Within transition-state theory on RPBE//r²SCAN+rVV10, the etch step (*O)SiF(CH3)2 + HF(g) + NH3(g) → *OH + NH3(g) + SiF2(CH3)2(g) (HF breaking the last Si-O back bond, with NH3 as the proton's relay) on hydroxylated α-cristobalite SiO2(101) (4.9 OH/nm², single silanols) (in-plane cell area of 1.63 nm²) (remark: r2SCAN+rVV10 missed its lab check on barriers; a barrierless path may exist; a higher saddle may lie on the way; a proton is already shared or passed in the adsorbed state) is found to have a base-10 logarithm of the first-order rate constant in s⁻¹ for reaction of the adsorbed reactant at 25 °C of -2.9, a base-10 logarithm of the first-order rate constant in s⁻¹ for reaction of the adsorbed reactant at 250 °C of 3.9 and a base-10 logarithm of the first-order rate constant in s⁻¹ for reaction of the adsorbed reactant at 600 °C of 7.6. Within transition-state theory on ωB97M-V//r²SCAN+rVV10, the etch step (*N)2(*NH)SiF + HF(g) + iPrOH(g) → (*N)2SiF2···*NH2 + CH3(CH(CH3)(OH))(g) (HF adding across the Si-N back bond (to *NH), with iPrOH as the proton's relay) on β-Si3N4 (0001) slab with 6.0 surface NH2 and 6.0 surface NH per square nanometer (cell area 1.50 nm²) (remark: r2SCAN+rVV10 missed its lab check on barriers; the products lie above the transition state) is found to have a log10 of the first-order rate constant in s⁻¹ for reaction of the adsorbed reactant at 25 °C of -10.2, a log10 of the first-order rate constant in s⁻¹ for reaction of the adsorbed reactant at 250 °C of -0.5 and a log10 of the first-order rate constant in s⁻¹ for reaction of the adsorbed reactant at 600 °C of 4.7. Within transition-state theory on HSE06-D3(BJ)//r²SCAN+rVV10, the reaction SiCl3* → SiCl2* + Cl* (further dissociation; following Si2Cl6 → SiCl3* + SiCl3*; the grafted Si is bonded to one Ge of the surface; SiCl3 = trichlorosilyl) on bare Ge(100) surface with buckled (asymmetric) dimers ordered p(2×2) (surface supercell of 1.28 nm²) (remark: not checked against measurements; the saddle may be that of another motion) is found to have a log10 k (k in s⁻¹) at 100 °C of -2.4, a log10 k (k in s⁻¹) at 200 °C of 1.0, a log10 k (k in s⁻¹) at 300 °C of 3.1 and a log10 k (k in s⁻¹) at 400 °C of 4.7. Within transition-state theory on HSE06-D3(BJ)//r²SCAN+rVV10 with a ωB97M-V cluster correction, the reaction Si-H* + BEt3 → Si-BEt2* + C2H6 (ligand exchange on a hydrogen-ended surface) on dimerized silicon (100)-(2×1) with one Si–H bond per dimer atom (simulation cell of area 1.18 nm²) (remark: not checked against measurements) is found to have a log10 of the first-order rate constant in s⁻¹ for barrier crossing from the adsorbed state at 100 °C of -3.2, a log10 of the first-order rate constant in s⁻¹ for barrier crossing from the adsorbed state at 200 °C of 0.1, a log10 of the first-order rate constant in s⁻¹ for barrier crossing from the adsorbed state at 300 °C of 2.2 and a log10 of the first-order rate constant in s⁻¹ for barrier crossing from the adsorbed state at 400 °C of 3.7.